2H-PbI2 (space group P-3m1); r2SCAN+rVV10; relative Pb(s) contribution to the VB-edge states 14 %
orthorhombic PbCsBr$_3$ (space group Pnma); r2SCAN+rVV10; relative Pb(s) contribution to the VB-edge states 16 %
cubic TiPbF$_6$ (space group Fm$\bar{3}$m); r2SCAN; relative Pb(s) contribution to the VB-edge states 38 %
monoclinic PbAsF$_7$ (space group C2/m); r2SCAN+rVV10; relative Pb(s) contribution to the VB-edge states 29 %
tetragonal PbF$_3$ (space group P4$_2$/mcm); r2SCAN; relative Pb(s) contribution to the VB-edge states 37 %
δ-PbCsI$_3$ (space group Pnma); r2SCAN+rVV10; relative Pb(s) contribution to the VB-edge states 12 %